DFT results

Calculations on vacancy-mediated beryllium diffusion in Al3Ti (I4/mmm) (Al-site substitutional–vacancy pair, vacancy also on the Al site) with PBEsol on r2SCAN geometries (remark: not checked against measurements; activation energies built on it missed their lab check) yield an E_m in the (001) plane of 1.17 eV, an upper bound on the migration barrier for three-dimensional diffusion of 1.41 eV and an energy of the highest solute–vacancy exchange transition state above the lowest-energy solute–vacancy pair of 1.23 eV.
With r²SCAN, we obtain for diffusion of the pair of substitutional P and a vacancy on Al sites along the Σ5 (310)[001] symmetric tilt grain boundary in L12 Al3Sc (remark: not checked against measurements) an activation energy for migration along [001] of 1.87 eV, an activation energy for migration along [1-30] of 2.09 eV, a lowest activation energy for migration along the boundary minus that in the bulk of 0.58 eV and a migration barrier in the easiest direction minus the bulk's, plus the segregation energy of -1.52 eV.
With PBEsol on r2SCAN geometries, we obtain for vacancy-mediated nickel diffusion in Ti (P6_3/mmc) (Ti-site substitutional–vacancy pair, vacancy also on the Ti site) (remark: not checked against measurements; a lower path may be missing) an E_m in the (001) plane of 0.80 eV and an energy of the highest solute–vacancy exchange transition state above the lowest-energy solute–vacancy pair of 0.80 eV.
With r²SCAN, we obtain for diffusion of interstitial sodium in zinc-blende GaSb (F-43m) (path: the lowest for long-range travel, charge +1) (remark: not checked against measurements) a migration barrier of 0.93 eV, a ΔV_m (> 0 if the migration barrier rises under compression) of 6.3 Å3, a strain derivative of the migration barrier for biaxial strain in the (001) plane (tensile positive) of -24 meV/%, a min. dE_m/dε over orientations (uniaxial stress ∥ [110], tensile ε > 0) of -33 meV/% and a largest (most positive) strain coefficient of the migration energy among orientations, under uniaxial tension along [110] of 10 meV/%.